Calculated properties

Calculations on COOH on Ru(0001) with 5.9 preadsorbed O atoms per nm² (1.02 nm² surface supercell) with rev-vdW-DF2 yield a net Bader charge of the adsorbate of -0.21 e, an adsorbate-induced work function change of -0.04 eV and a highest harmonic vibrational frequency of the adsorbate of 3310 1/cm.
Calculations on the V_O-W_Hf complex in monoclinic HfO2 (P21/c) (charge -1, spin 3/2, on the O site with 3 Hf at a mean 2.08 Å, about C1 symmetry, nucleus: W with 5 O at 2.02 to 2.68 Å, part of the defect and with the most spin) with HSE (remark: transition-metal guests' couplings missed their lab check; the orbital term is left out, and may be large; the isotropic part lacks core polarization; in a test radical the isotropic part was over 25% off the all-electron value) yield an axial part b of the tungsten-183 hyperfine interaction (A∥ = a_iso + 2b) of 2.09 MHz.
With PBEsol (partly with r²SCAN force constants) + T-matrix, we obtain for a La_Zn center in wurtzite ZnO (net charge +1 e) (remark: not checked against measurements; the defect's scattering is probably a little low; a charged defect's resonance can depend on the cell's size) a lowest frequency of resonant phonon scattering, identified from phase shifts, sharp or broad of 1.5 THz.
With RPBE//r²SCAN+rVV10, we obtain for the ligand transfer F* + SiCl2(CH3)2 → Cl* + SiFCl(CH3)2, which hands Cl to a top Zn atom (originally bonded to 5 F) on ZnF2(110) (surface unit cell of 1.65 nm²) (remark: r2SCAN+rVV10 missed its lab check on barriers; a more strongly bound state lies off this path) an effective activation energy E_a,eff (largest uphill climb from any state to a later one, desorption included) of 0.99 eV.
With r²SCAN+rVV10, we obtain for Ge(110)–H (one H per surface Ge) after uptake of 4.4 O per nm² (surface unit cell of 1.36 nm²) (remark: this method missed its lab check on level shifts) a change in the vacuum level from the unmodified surface, with potentials aligned deep in the slab of 0.81 eV.
With r²SCAN, we obtain for a free-standing 2.34 nm thick (110) film of AuAl2 (Fm-3m) (11 atomic layers) a N(E_F) of 0.309 states/(eV atom).
With ωB97X-D3(BJ), we obtain for the gas-phase abstraction channel Ni(dmap)2 + CH3 → Ni(CH3N(CH3)CH2CH(CH2)O)(dmap) + CH4 (dmap: 1-dimethylamino-2-propoxide) a R_C–H (reacting bond in reactant 1) of 1.10 Å, a Mayer bond order of the reacting C-H bond in the first reactant of 0.96, a net charge on the Ni atom in reactant 1 by Hirshfeld partitioning of 0.17 e and a Hirshfeld (stockholder) charge on the carbon atom at the site of reaction in the first reactant of -0.13 e.
Calculations on the Mg_Al-F_O complex in theta-Al2O3 (charge +1, spin 1/2, on the O site with 3 Al at a mean 1.83 Å and the Al site with 6 O at a mean 1.93 Å, about C1 symmetry, nucleus: F with 2 Al at 1.78 to 2.09 Å and 1 Mg at 2.13 Å, part of the defect, 3.11 Å from the atom with the most spin) with PBEsol on HSE06 geometries (remark: HSE06, which gave the structure, may spread the hole too far; in a test radical the isotropic part was over 25% off the all-electron value) yield a ¹⁹F isotropic hfc constant of -2.81 MHz and an anisotropic ¹⁹F hyperfine constant b (A∥ = a + 2b) of 0.83 MHz.
With r²SCAN+rVV10, we obtain for the ligand transfer O* + BF3 → O-BF2* + F*, which hands F to a top Zr atom (originally bonded to 6 O) on uncovered monoclinic ZrO2 (-111) (surface unit cell of 1.33 nm²) a zero-point energy contribution to the adsorption energy prior to reaction of 0.05 eV.
With rev-vdW-DF2, we obtain for the band of the O-H stretch of OH bonded to Hf (the 2nd highest in wavenumber of 3 such; one mode per cell) at the reacting site before the step Hf-O-H* + AlMe3 → Hf-O-AlMe2* + CH4 (earlier: HfCl4 binds at O-H and loses Cl as HCl, then H2O replaces the grafted group's Cl with OH, releasing HCl (three times)) on alpha-cristobalite SiO2 (101) surface carrying 4.9 × 10¹⁴ single silanols/cm² (1.6 nm² supercell) an average length of the bonds undergoing the stretching vibration of 0.969 Å.
With r²SCAN, we obtain for an O atom (bonded to 4 In; 2.85 Å from the defect) at an O vacancy holding one H (charge -1; as H on metal; the missing O was bonded to 2 In, 1 Ga and 1 Zn; nearest metals Zn at 1.9 Å, In at 2.3 Å, In at 2.3 Å, Ga at 2.5 Å and In at 3.4 Å) in amorphous oxide with a metal composition of In:Ga:Zn = 1:2:1 (remark: such values missed their lab check; a learned potential made the glass; it may ionize in a larger cell; metals trap two of the electrons, and in HSE06 such forms are almost never as stable as charge +1) a ¹⁷O quadrupole coupling constant (C_Q) of -1.32 MHz and a quadrupolar asymmetry parameter η_Q of 0.53.
Calculations on O loss from MoOBr* to give MoBr* and O* on the Si-terminated (10-11) facet of hexagonal-phase MoSi2 with optB88-vdW//rev-vdW-DF2 (remark: this method puts whole depositions too far uphill) yield a reaction energy at infinite separation of the adsorbed species of 0.09 eV.
Calculations on an O atom (bonded to 3 Al at 1.77 to 2.01 Å; 4.1 Å from the defect's centre; 4.1 Å into the amorphous Al2O3 from the other interface) at an O vacancy (charge +2; 5.2 Å into the amorphous Al2O3 from the interface) in a stack of amorphous Al2O3 on an amorphous InGa3Zn2O8 substrate with PBEsol ΔSCF on HSE06 geometries (remark: atoms' shifts narrowly missed their lab check; one small model of the interface) yield an E_B(O 1s, with defect) − E_B(O 1s, same atom without defect) of 1.83 eV, an O 1s ΔBE, initial-state part (with defect minus without, same atom) of 1.77 eV and a final-state contribution to the O 1s core-level shift relative to the same atom without the defect of 0.06 eV.
Calculations on the gas-phase ligand exchange Ti(CH3CH(CH3)O)4 + SiH2Cl2 → Ti(CH3CH(CH3)O)3Cl + SiH2ClOCH(CH3)2 with ωB97X-D3(BJ) yield a R_Ti–O (reacting bond in reactant 1) of 1.80 Å, a Mayer bond order of the reacting Ti-O bond in the first reactant of 0.97, a net charge on the Ti atom in reactant 1 by Hirshfeld partitioning of 0.60 e, a reacting Si-Cl bond distance in reactant 2 of 2.04 Å, a Mayer bond order of the second reactant's reacting silicon–chlorine bond of 1.18 and a net atomic charge of Si in the second reactant from Hirshfeld analysis of 0.35 e.
With ωB97X-D3(BJ), we obtain for the protonolysis reaction SiClF2CH3(g) + HF(g) → SiClF3(g) + CH4(g) a R_Si–C (reacting bond in reactant 1) of 1.83 Å, a Mayer bond order of the reacting Si-C bond in the first reactant of 1.17, a net charge on the Si atom in reactant 1 by Hirshfeld partitioning of 0.51 e, a reacting H-F bond distance in reactant 2 of 0.93 Å and a Mayer bond order of the second reactant's reacting hydrogen–fluorine bond of 0.97.
Calculations on S migration by the interstitial mechanism in cubic Sc2O3 (Ia-3) (path: the lowest for long-range travel, charge +2) with r²SCAN (remark: a rival form or path lies close; not checked against measurements) yield an activation energy for migration under hydrostatic strain, volume change -1.5% of 1.215 eV, an activation energy for migration under hydrostatic strain, volume change +1.5% of 1.259 eV, a lowest migration barrier over all orientations under -2% biaxial strain in the (001) plane of 0.709 eV, a lowest migration barrier over all orientations under +2% biaxial strain in the (001) plane of 0.973 eV, an E_m under [110] uniaxial stress at -1% strain (most favourable orientation) of 1.155 eV and an E_m under [110] uniaxial stress at +1% strain (most favourable orientation) of 1.201 eV.
With DLPNO-CCSD(T)/CBS//B3LYP-D4 plus ωB97M-V/SMD solvation, we obtain for Si(OH)3–CH3 + H3O⁺(aq) (Si–C acid hydrolysis, low-k OSG cluster model) (reactants plus 4 explicit H2O, etchant conc. 1 M, dissociative mechanism) (remark: this method missed its lab check; no saddle was found, so a constrained structure stands in for it; probably too high, as the hydronium must stay beside the bond) a Gibbs free energy at 25 °C of the 3rd activated complex (Si-O bond making plus 2 hydrogen transfers) minus that of the isolated reactants of 148.6 kJ mol⁻¹.
Calculations on the reaction IrCp(CO)2* → Ir(CO)2* + (Cp)* on Ir(211) precovered with 7.7 CO per nm² (1.82 nm² cell) with harmonic transition-state theory on r²SCAN+rVV10//rev-vdW-DF2 (remark: the same calculation in rev-vdW-DF2 missed its lab check on clean surfaces' barriers; an adsorbate's ring lies on the surface, and has nearly left its metal; an adsorbed state may be short-lived; the saddle has no imaginary mode on a rigid slab; may be too fast, as any rise to the separated fragments isn't counted) yield a log10 of the forward rate coefficient in s⁻¹ at 200 °C of 12.5, a log10 of the forward rate coefficient in s⁻¹ at 300 °C of 12.6 and a log10 of the forward rate coefficient in s⁻¹ at 400 °C of 12.6.
Calculations on an O atom (bonded to 2 Ga and 1 Zn; 3.11 Å from the defect) at an O vacancy (charge +2; the missing O was bonded to 2 Ga and 2 Zn; nearest metals Ga at 2.2 Å, Zn at 2.4 Å, Zn at 2.5 Å, Ga at 2.6 Å and Ga at 3.2 Å) in amorphous Ga-Zn oxide (Ga:Zn = 1:1) with LAK on r²SCAN geometries (remark: such values missed their lab check; a learned potential made the glass) yield a ¹⁷O quadrupole coupling constant (C_Q) of 4.69 MHz.
Calculations on AlH(CH3)2(a) → AlH(CH3)(a) + CH3(a) on Al-terminated Al3Ta(110) with 8.6 adsorbed CH3 per nm² (1.4 nm² surface supercell) with r²SCAN+rVV10//rev-vdW-DF2 (remark: the same calculation in rev-vdW-DF2 missed its lab check on clean surfaces' barriers; the layer has a lower arrangement that the search missed; the surface itself rearranges; the layer rearranges into a higher form than its reference, and a lower one may exist; any barrier to entering the layer is left out; only an estimate, as no saddle converged; a reactant or product has no intact minimum) yield a transition-state energy relative to the gas-phase reactant of -0.13 eV.
Calculations on a Pca2_1 ZrO2 (111) slab in vacuum (6 cation layers) (1 Si_Zr per 1×2 surface cell (92 Å²) in cation layer 1 from the P+ surface, 2 × (OH⁻ on P+, H⁺ on P−) adsorbed per cell, polar axis ∥ [001]) with PBEsol on r²SCAN+rVV10 geometries (remark: the same calculation in r2SCAN+rVV10 missed its lab check; includes a lasting rearrangement of the host) yield an energy of segregation from the middle of the slab (negative if exothermic) of -1.649 eV per Si.
Calculations on an O atom (bonded to 2 Ga and 1 Zn; 2.99 Å from the defect) at interstitial H (charge +1; as a hydroxyl; nearest metals Zn at 2.4 Å, In at 2.5 Å, Zn at 2.6 Å, Ga at 2.8 Å and Zn at 3.5 Å) in amorphous oxide with a metal composition of In:Ga:Zn = 1:3:2 with HSE06 on r²SCAN geometries (remark: such values missed their lab check; a learned potential made the glass) yield a ¹⁷O quadrupole coupling constant (C_Q) of 5.92 MHz.
With r²SCAN on r²SCAN+rVV10 geometries, we obtain for γ-InSe (R3m) with Zn on 6.25% of the In sites (1.1×10²¹ cm⁻³) (bulk layered crystal, periodic array of neutral dopants, site beside 3 Se and 1 In (in its layer's lower half, along z), at the undoped r2SCAN+rVV10 lattice, site symmetry 3m, no spin-orbit coupling) (remark: not checked against measurements; another form is close in energy, and other methods may prefer it) a Zn character at the bottom of the conduction band of 1.1 % and a conduction-band-edge spin splitting ΔE_c (minority − majority) of 0.005 eV.
Calculations on the gas-phase protolysis Pt(CH3)2CpF + HF → Pt(CH3)CpF2 + CH4 with CCSD(T)//ωB97X-D3(BJ) (remark: the same calculation in ωB97M-V missed its lab check on transition metals' reaction enthalpies) yield an enthalpy of reaction at 298 K of 39.7 kJ mol⁻¹.
With r²SCAN+rVV10, we obtain for tetragonal (P42/nmc) ZrO2 with Sr on 3.12% of the cation sites, compensating vacancies on 1.56% of the O sites and uncompensated vacancies on 1.56% of the O sites (stress-free, one quasi-random Zr31SrO62 cell) an effective coordination number (ECN) of Sr of 6.9, a mean interatomic distance from Sr to its bonded neighbors of 2.450 Å, an effective coordination number (ECN) of Zr of 6.5, a mean interatomic distance from Zr to its bonded neighbors of 2.151 Å, an effective coordination number (ECN) of O of 3.3 and a mean interatomic distance from O to its bonded neighbors of 2.154 Å.
Calculations on a Xe atom (no bond to the surface) of reacted XeF2 (split into Xe (with no bond to the surface) and 2 × F (on La)) on La2O3(0001) (hexagonal, hydroxylated, 10.0 OH/nm²) (coverage 0.83 × 10¹⁴ cm⁻²) with r²SCAN ΔSCF on r²SCAN+rVV10 geometries (remark: not checked against measurements; one of several forms of this termination; the surface is metastable, as it has a lower form; other products may be lower; a little less sure, as it converged slowly) yield a Xe 3d5/2 core-level shift with respect to Xe bound to 2 F atoms in gaseous XeF2 of -4.94 eV and a core-hole screening part of the Xe 3d5/2 CLS relative to Xe coordinated to 2 F in an isolated XeF2 molecule of -0.93 eV.
With r²SCAN+rVV10 + harmonic transition-state theory, we obtain for a regular O atom near the interface of amorphous Al2O3 on SnO(001) (3.8 Å into the amorphous Al2O3 from interface 2, total charge +1, reaction: O-H → H on another O, sought towards the channel's middle) (remark: one path at one site in one model; only H's modes are counted; no tunnelling; not checked against measurements) a forward-rate isotope ratio, H over D, at T = 125 °C of 3.1, a forward-rate isotope ratio, H over D, at T = 400 °C of 2.1, a reverse H/D kinetic isotope effect at 125 °C of 3.3 and a reverse H/D kinetic isotope effect at 400 °C of 2.3.
With r²SCAN molecular dynamics, we obtain for one impact of a neutral 25 eV Ar atom on bare Al(100) (incident along the normal, aimed at a point 0.1 Å from the highest Al atom, on a line that passes 0.10 Å from Al at the top and 1.90 Å from Al 2.1 Å below the top, slab at 0 K, depths below the host's highest atom, negative above it) (remark: one trajectory, not a mean) a kinetic energy carried by the projectile 1.2 fs into the trajectory of 25.02 eV, a kinetic energy carried by the projectile 7.1 fs into the trajectory of 24.95 eV, a kinetic energy carried by the projectile 13 fs into the trajectory of 24.43 eV, a kinetic energy carried by the projectile 19.1 fs into the trajectory of 22.32 eV, a kinetic energy carried by the projectile 26 fs into the trajectory of 8.73 eV and a kinetic energy carried by the projectile 27.5 fs into the trajectory of 5.45 eV.
With r²SCAN, we obtain for an O atom (bonded to 2 In and 2 Zn; 3.08 Å from the defect) at an O vacancy holding one H (charge -1; as H on metal; the missing O was bonded to 2 In, 1 Ga and 1 Zn; nearest metals Ga at 1.8 Å, In at 2.1 Å, In at 2.2 Å, Zn at 2.2 Å and In at 3.5 Å) in amorphous In-Ga-Zn oxide (In:Ga:Zn = 5:1:3) (remark: such values missed their lab check; a learned potential made the glass; it may ionize in a larger cell; metals trap two of the electrons, and in HSE06 such forms are almost never as stable as charge +1) a ¹⁷O quadrupole coupling constant (C_Q) of 0.87 MHz and a quadrupolar asymmetry parameter η_Q of 0.79.
Calculations on Cr-substituted GaN in the layered hexagonal phase, kept flat, with Cr at 8.33% cation-site occupancy (stress-free, Ga44Cr4N48 SQS supercell, one configuration) with r²SCAN+rVV10 yield an effective coordination number (ECN) of Ga of 3.7, a mean interatomic distance from Ga to its bonded neighbors of 1.949 Å, an effective coordination number (ECN) of Cr of 4.8, a mean interatomic distance from Cr to its bonded neighbors of 2.027 Å, an effective coordination number (ECN) of N of 3.7 and a mean interatomic distance from N to its bonded neighbors of 1.955 Å.
With GGA-PBEsol, we obtain for N/H anion-codoped Pca21 ZrO2, N on 1.56% and H on 1.56% of the anion sublattice (Zr32O62NH simulation cell under stress-free conditions, homogeneous 180° switching through the Pbcm structure with oxygen crossing the metal-atom planes) (remark: not checked against measurements) a polarization switching barrier of 131.6 meV per formula unit, a ΔE(reversed − initial), same dopant site occupancy of 4.2 meV per formula unit and a c-axis spontaneous polarization, half the polarization change on switching of 65.9 μC/cm².
Calculations on a Ni_Ti center in anatase (TiO2) (charge -2, spin 1, about D2d symmetry, nucleus: O with 2 Ti at 1.86 to 1.87 Å and 1 Ni at 2.09 Å, 2.09 Å from the atom with the most spin, mean of 2 alike) with r²SCAN on HSE06 geometries (remark: in a test radical the isotropic part was over 25% off the all-electron value) yield an isotropic hyperfine interaction with the oxygen-17 nucleus of -19.8 MHz and a ¹⁷O anisotropic HFCC A_aniso (A∥ = A_iso + 2A_aniso) of -5.06 MHz.